formula; theory; calculated bandgap [eV]
zinc-blende RuC; HSE; 1.3